Simulation summary

formula; space group; case; theory; lowest Γ-point phonon frequency excluding acoustic modes (imaginary reported as negative) [cm⁻¹]
WAlO4; C2/m; +0.5% biaxial strain in the (010) plane; DFT (r2SCAN); 157.3